Computed values

cubic RuTi (Pm3̄m, no. 221), manganese diffusion by exchange with a vacancy, Ti-site substitutional–vacancy pair, vacancy also on the Ti site by r2SCAN (remark: not checked against measurements; may not be converged with the cell's size) => binding energy of the solute–vacancy pair (positive values mean binding) -0.23 eV
cubic IrAl (Pm3̄m, no. 221), silver diffusion by exchange with a vacancy, Ir-site substitutional–vacancy pair, vacancy also on the Ir site by PBEsol on r²SCAN geometries (remark: not checked against measurements) => binding energy of the solute–vacancy pair (positive values mean binding) -0.06 eV
cubic titanium(III) nitride (TiN) (Fm3̄m, no. 225), antimony diffusion by exchange with a vacancy, N-site substitutional–vacancy pair, vacancy also on the N site by r2SCAN (remark: not checked against measurements) => binding energy of the solute–vacancy pair (positive values mean binding) 0.30 eV
orthorhombic rhodium monosilicide (RhSi) (Pnma, no. 62), aluminum diffusion by exchange with a vacancy, Si-substitutional, in a pair with V_Si, axes chosen so that c > a > b by r2SCAN (remark: not checked against measurements) => binding energy of the solute–vacancy pair (positive values mean binding) 0.08 eV